First-principles data

gaseous CBrI2, name: bromodiiodomethyl radical by binary-encounter-Bethe (BEB) theory on Hartree-Fock orbitals with an ωB97M-V threshold (remark: not checked against measurements) => σ_ion (total, electron impact, 8 eV) 0.0445 Å², σ_ion (total, electron impact, 10 eV) 0.342 Å², σ_ion (total, electron impact, 12 eV) 1.55 Å², σ_ion (total, electron impact, 15 eV) 4.23 Å², σ_ion (total, electron impact, 20 eV) 8.22 Å², σ_ion (total, electron impact, 30 eV) 12.8 Å²
gaseous Hf(NMe2)(OH)2, name: (dimethylamido)dihydroxohafnium by binary-encounter-Bethe (BEB) theory on Hartree-Fock orbitals with an ωB97M-V threshold (remark: not checked against measurements; Hartree-Fock's electronic state may differ from DFT's) => σ_ion (total, electron impact, 8 eV) 0.507 Å², σ_ion (total, electron impact, 10 eV) 1.10 Å², σ_ion (total, electron impact, 12 eV) 1.75 Å², σ_ion (total, electron impact, 15 eV) 3.14 Å², σ_ion (total, electron impact, 20 eV) 6.30 Å², σ_ion (total, electron impact, 30 eV) 11.0 Å²
gaseous Mo(CO)2(PMe3), name: dicarbonyl(trimethylphosphine)molybdenum by binary-encounter-Bethe (BEB) theory on Hartree-Fock orbitals with an ωB97M-V threshold (remark: not checked against measurements; Hartree-Fock's electronic state may differ from DFT's) => σ_ion (total, electron impact, 8 eV) 0.712 Å², σ_ion (total, electron impact, 10 eV) 2.15 Å², σ_ion (total, electron impact, 12 eV) 3.51 Å², σ_ion (total, electron impact, 15 eV) 5.65 Å², σ_ion (total, electron impact, 20 eV) 10.6 Å², σ_ion (total, electron impact, 30 eV) 17.9 Å²
gaseous Rh(NH2)3, name: triamidorhodium by binary-encounter-Bethe (BEB) theory on Hartree-Fock orbitals with an ωB97M-V threshold (remark: not checked against measurements; Hartree-Fock's electronic state may differ from DFT's) => σ_ion (total, electron impact, 8 eV) 0.0203 Å², σ_ion (total, electron impact, 10 eV) 0.699 Å², σ_ion (total, electron impact, 12 eV) 1.48 Å², σ_ion (total, electron impact, 15 eV) 3.11 Å², σ_ion (total, electron impact, 20 eV) 5.82 Å², σ_ion (total, electron impact, 30 eV) 9.78 Å²
gaseous YI, name: yttrium monoiodide by binary-encounter-Bethe (BEB) theory on Hartree-Fock orbitals with an ωB97M-V threshold (remark: not checked against measurements; Hartree-Fock's electronic state may differ from DFT's) => σ_ion (total, electron impact, 8 eV) 1.12 Å², σ_ion (total, electron impact, 10 eV) 2.39 Å², σ_ion (total, electron impact, 12 eV) 4.12 Å², σ_ion (total, electron impact, 15 eV) 6.56 Å², σ_ion (total, electron impact, 20 eV) 9.13 Å², σ_ion (total, electron impact, 30 eV) 11.3 Å²
gaseous AsH(NH2), name: amidohydridoarsenic by binary-encounter-Bethe (BEB) theory on Hartree-Fock orbitals with an ωB97M-V threshold (remark: not checked against measurements) => σ_ion (total, electron impact, 8 eV) 0.0654 Å², σ_ion (total, electron impact, 10 eV) 0.395 Å², σ_ion (total, electron impact, 12 eV) 0.877 Å², σ_ion (total, electron impact, 15 eV) 1.87 Å², σ_ion (total, electron impact, 20 eV) 3.42 Å², σ_ion (total, electron impact, 30 eV) 5.49 Å²
gaseous Rh(dmae), name: (2-dimethylaminoethoxo)rhodium by binary-encounter-Bethe (BEB) theory on Hartree-Fock orbitals with an ωB97M-V threshold (remark: not checked against measurements; Hartree-Fock's electronic state may differ from DFT's; a ground state's spin is unsure; spin-contaminated) => σ_ion (total, electron impact, 8 eV) 0.170 Å², σ_ion (total, electron impact, 10 eV) 0.676 Å², σ_ion (total, electron impact, 12 eV) 1.70 Å², σ_ion (total, electron impact, 15 eV) 3.64 Å², σ_ion (total, electron impact, 20 eV) 7.73 Å², σ_ion (total, electron impact, 30 eV) 13.9 Å²
gaseous ZrCl(OH), name: chloro(hydroxo)zirconium by binary-encounter-Bethe (BEB) theory on Hartree-Fock orbitals with an ωB97M-V threshold (remark: not checked against measurements; its ionization threshold is unsure; Hartree-Fock's electronic state may differ from DFT's; a ground state's spin is unsure) => σ_ion (total, electron impact, 8 eV) 0.273 Å², σ_ion (total, electron impact, 10 eV) 0.807 Å², σ_ion (total, electron impact, 12 eV) 1.33 Å², σ_ion (total, electron impact, 15 eV) 2.74 Å², σ_ion (total, electron impact, 20 eV) 5.01 Å², σ_ion (total, electron impact, 30 eV) 7.71 Å²
gaseous ZnMe(CH2Ph), name: (benzyl)(methyl)zinc by binary-encounter-Bethe (BEB) theory on Hartree-Fock orbitals with an ωB97M-V threshold (remark: not checked against measurements) => σ_ion (total, electron impact, 8 eV) 0.0111 Å², σ_ion (total, electron impact, 10 eV) 0.669 Å², σ_ion (total, electron impact, 12 eV) 1.68 Å², σ_ion (total, electron impact, 15 eV) 3.76 Å², σ_ion (total, electron impact, 20 eV) 8.15 Å², σ_ion (total, electron impact, 30 eV) 14.5 Å²
gaseous Si(NH2), name: amidosilicon by binary-encounter-Bethe (BEB) theory on Hartree-Fock orbitals with an ωB97M-V threshold (remark: not checked against measurements) => σ_ion (total, electron impact, 8 eV) 0.391 Å², σ_ion (total, electron impact, 10 eV) 0.942 Å², σ_ion (total, electron impact, 12 eV) 1.55 Å², σ_ion (total, electron impact, 15 eV) 2.66 Å², σ_ion (total, electron impact, 20 eV) 4.03 Å², σ_ion (total, electron impact, 30 eV) 5.73 Å²
gaseous Co(PF3)2, name: bis(trifluorophosphine)cobalt by binary-encounter-Bethe (BEB) theory on Hartree-Fock orbitals with an ωB97M-V threshold (remark: not checked against measurements; its ionization threshold is unsure; Hartree-Fock's electronic state may differ from DFT's) => σ_ion (total, electron impact, 8 eV) 0.0837 Å², σ_ion (total, electron impact, 10 eV) 0.369 Å², σ_ion (total, electron impact, 12 eV) 0.669 Å², σ_ion (total, electron impact, 15 eV) 1.16 Å², σ_ion (total, electron impact, 20 eV) 2.29 Å², σ_ion (total, electron impact, 30 eV) 5.92 Å²
gaseous HfCp2H, name: bis(cyclopentadienyl)hydridohafnium by binary-encounter-Bethe (BEB) theory on Hartree-Fock orbitals with an ωB97M-V threshold (remark: not checked against measurements; Hartree-Fock's electronic state may differ from DFT's) => σ_ion (total, electron impact, 8 eV) 0.630 Å², σ_ion (total, electron impact, 10 eV) 1.53 Å², σ_ion (total, electron impact, 12 eV) 3.61 Å², σ_ion (total, electron impact, 15 eV) 6.42 Å², σ_ion (total, electron impact, 20 eV) 11.9 Å², σ_ion (total, electron impact, 30 eV) 19.7 Å²
gaseous ScH2, name: scandium dihydride by binary-encounter-Bethe (BEB) theory on Hartree-Fock orbitals with an ωB97M-V threshold (remark: not checked against measurements; Hartree-Fock's electronic state may differ from DFT's) => σ_ion (total, electron impact, 8 eV) 0.176 Å², σ_ion (total, electron impact, 10 eV) 0.488 Å², σ_ion (total, electron impact, 12 eV) 1.24 Å², σ_ion (total, electron impact, 15 eV) 2.45 Å², σ_ion (total, electron impact, 20 eV) 3.86 Å², σ_ion (total, electron impact, 30 eV) 5.20 Å²
gaseous ZrCl(NH2), name: amidochlorozirconium by binary-encounter-Bethe (BEB) theory on Hartree-Fock orbitals with an ωB97M-V threshold (remark: not checked against measurements; Hartree-Fock's electronic state may differ from DFT's; a ground state's spin is unsure) => σ_ion (total, electron impact, 8 eV) 0.344 Å², σ_ion (total, electron impact, 10 eV) 0.932 Å², σ_ion (total, electron impact, 12 eV) 1.57 Å², σ_ion (total, electron impact, 15 eV) 3.22 Å², σ_ion (total, electron impact, 20 eV) 5.74 Å², σ_ion (total, electron impact, 30 eV) 8.66 Å²
gaseous HfF(NMe2), name: (dimethylamido)fluorohafnium by binary-encounter-Bethe (BEB) theory on Hartree-Fock orbitals with an ωB97M-V threshold (remark: not checked against measurements; Hartree-Fock's electronic state may differ from DFT's) => σ_ion (total, electron impact, 8 eV) 0.594 Å², σ_ion (total, electron impact, 10 eV) 1.55 Å², σ_ion (total, electron impact, 12 eV) 2.52 Å², σ_ion (total, electron impact, 15 eV) 3.79 Å², σ_ion (total, electron impact, 20 eV) 6.20 Å², σ_ion (total, electron impact, 30 eV) 9.80 Å²
gaseous Ta(OEt)4, name: tetraethoxotantalum by binary-encounter-Bethe (BEB) theory on Hartree-Fock orbitals with an ωB97M-V threshold (remark: not checked against measurements; Hartree-Fock's electronic state may differ from DFT's) => σ_ion (total, electron impact, 8 eV) 0.290 Å², σ_ion (total, electron impact, 10 eV) 0.594 Å², σ_ion (total, electron impact, 12 eV) 0.952 Å², σ_ion (total, electron impact, 15 eV) 3.10 Å², σ_ion (total, electron impact, 20 eV) 9.26 Å², σ_ion (total, electron impact, 30 eV) 19.3 Å²
gaseous SnMe3(NC4H8), name: trimethyl(pyrrolidino)tin by binary-encounter-Bethe (BEB) theory on Hartree-Fock orbitals with an ωB97M-V threshold (remark: not checked against measurements) => σ_ion (total, electron impact, 8 eV) 0.0925 Å², σ_ion (total, electron impact, 10 eV) 0.540 Å², σ_ion (total, electron impact, 12 eV) 1.28 Å², σ_ion (total, electron impact, 15 eV) 3.44 Å², σ_ion (total, electron impact, 20 eV) 9.09 Å², σ_ion (total, electron impact, 30 eV) 17.2 Å²
gaseous SiEt(NMe2), name: (dimethylamido)(ethyl)silicon by binary-encounter-Bethe (BEB) theory on Hartree-Fock orbitals with an ωB97M-V threshold (remark: not checked against measurements) => σ_ion (total, electron impact, 8 eV) 0.0396 Å², σ_ion (total, electron impact, 10 eV) 0.709 Å², σ_ion (total, electron impact, 12 eV) 1.53 Å², σ_ion (total, electron impact, 15 eV) 3.11 Å², σ_ion (total, electron impact, 20 eV) 6.72 Å², σ_ion (total, electron impact, 30 eV) 12.0 Å²
gaseous Mg(O2CH), name: (formato)magnesium by binary-encounter-Bethe (BEB) theory on Hartree-Fock orbitals with an ωB97M-V threshold (remark: not checked against measurements) => σ_ion (total, electron impact, 8 eV) 0.321 Å², σ_ion (total, electron impact, 10 eV) 0.915 Å², σ_ion (total, electron impact, 12 eV) 1.37 Å², σ_ion (total, electron impact, 15 eV) 2.09 Å², σ_ion (total, electron impact, 20 eV) 3.33 Å², σ_ion (total, electron impact, 30 eV) 5.21 Å²
gaseous Zr(NEt2)2, name: bis(diethylamido)zirconium by binary-encounter-Bethe (BEB) theory on Hartree-Fock orbitals with an ωB97M-V threshold (remark: not checked against measurements; its ionization threshold is unsure; Hartree-Fock's electronic state may differ from DFT's; a ground state's spin is unsure; spin-contaminated) => σ_ion (total, electron impact, 8 eV) 1.24 Å², σ_ion (total, electron impact, 10 eV) 2.40 Å², σ_ion (total, electron impact, 12 eV) 3.73 Å², σ_ion (total, electron impact, 15 eV) 6.40 Å², σ_ion (total, electron impact, 20 eV) 12.7 Å², σ_ion (total, electron impact, 30 eV) 22.0 Å²
gaseous AlEtCl, name: chloro(ethyl)aluminium by binary-encounter-Bethe (BEB) theory on Hartree-Fock orbitals with an ωB97M-V threshold (remark: not checked against measurements) => σ_ion (total, electron impact, 8 eV) 0.0926 Å², σ_ion (total, electron impact, 10 eV) 0.486 Å², σ_ion (total, electron impact, 12 eV) 0.900 Å², σ_ion (total, electron impact, 15 eV) 2.29 Å², σ_ion (total, electron impact, 20 eV) 5.22 Å², σ_ion (total, electron impact, 30 eV) 8.98 Å²
gaseous Sb4, name: tetraantimony by binary-encounter-Bethe (BEB) theory on Hartree-Fock orbitals with an ωB97M-V threshold (remark: not checked against measurements) => σ_ion (total, electron impact, 8 eV) 0.0147 Å², σ_ion (total, electron impact, 10 eV) 2.64 Å², σ_ion (total, electron impact, 12 eV) 6.24 Å², σ_ion (total, electron impact, 15 eV) 10.5 Å², σ_ion (total, electron impact, 20 eV) 15.4 Å², σ_ion (total, electron impact, 30 eV) 20.1 Å²
gaseous Zn(allyl), name: (allyl)zinc by binary-encounter-Bethe (BEB) theory on Hartree-Fock orbitals with an ωB97M-V threshold (remark: not checked against measurements) => σ_ion (total, electron impact, 8 eV) 0.194 Å², σ_ion (total, electron impact, 10 eV) 0.887 Å², σ_ion (total, electron impact, 12 eV) 1.63 Å², σ_ion (total, electron impact, 15 eV) 2.89 Å², σ_ion (total, electron impact, 20 eV) 5.07 Å², σ_ion (total, electron impact, 30 eV) 8.15 Å²
gaseous RhCp(OH2), name: aqua(cyclopentadienyl)rhodium by binary-encounter-Bethe (BEB) theory on Hartree-Fock orbitals with an ωB97M-V threshold (remark: not checked against measurements; Hartree-Fock's electronic state may differ from DFT's) => σ_ion (total, electron impact, 8 eV) 0.529 Å², σ_ion (total, electron impact, 10 eV) 1.57 Å², σ_ion (total, electron impact, 12 eV) 2.91 Å², σ_ion (total, electron impact, 15 eV) 5.12 Å², σ_ion (total, electron impact, 20 eV) 9.03 Å², σ_ion (total, electron impact, 30 eV) 14.7 Å²